With transition-state theory on optB88-vdW//r2SCAN+rVV10, we obtain for the reaction [C2H2O2]H* + RuO4 → [C2H2O2]ORuO2(OH)* at a full inhibitor layer of acetic acid (bound by AcOH + OH* → C2H3O2* + H2O; 3.4 per nm²), less one molecule per cell, on non-crystalline SiO2 with 4.1 surface OH groups per square nanometer (in-plane cell area 1.45 nm², pressure of the gas 10 Pa) (remark: not checked against measurements; one patch of a glass that a learned potential made; the slab has a lower form; with estimated vibrations) an Arrhenius activation energy of the surface reaction starting from the adsorbed state at 250 °C of 1.21 eV, a log k (base 10, k in s⁻¹) for the surface reaction from the adsorbed state at 250 °C of -0.6, a log10 of the back-reaction rate constant in s⁻¹ at 250 °C of -4.1 and a log10 of the reactive sticking probability at 250 °C of -11.7.